Calculated properties

Task: estimate the r2SCAN+D3(BJ) result for Be4IBr6Cl (Pm) ((1+1) SL).
Answer: mean distance from Cl to its 2 nearest neighbours 2.031 Å and mean distance from I to its 2 nearest neighbours 2.410 Å